DFT results

LDA on r2SCAN+rVV10 geometries predicts that a vacuum-separated HfO$_{2}$ (100) slab containing 8 cation planes and constructed from the tetragonal structure (space group P42/nmc) (indexed with a = 3.6 Å, b = 3.6 Å, c = 5.2 Å, 3 × (O → 2 F) per 37 Å² surface cell on each side) (remark: not checked against measurements) has a total energy of the corresponding bulk phase relative to the bulk m-phase (P21/c) of 114.6 meV per cation. PBEsol on r2SCAN+rVV10 geometries predicts that a freestanding ZrO$_{2}$ membrane with (011) faces and 8 cation layers, derived from the polar oIII polymorph (Pca2_1) (polar along c, peroxide formed by adding 3 O to each face of the 38 Å² cell) (remark: not checked against measurements) has a total energy of the corresponding bulk phase relative to the bulk m-phase (P21/c) of 52.3 meV per cation and an electron potential energy in vacuum outside the positive polar surface minus that outside the negative one of -0.74 eV. LDA on r2SCAN+rVV10 geometries gives a free-standing (101) film of 16 cation layers cut from polar orthorhombic (Pca21) Hf0.5Zr0.5O2 (polar axis c, Hf and Zr in alternate planes, bare) (remark: not checked against measurements) a total energy of the corresponding bulk phase relative to the bulk m-phase (P21/c) of 43.3 meV per cation.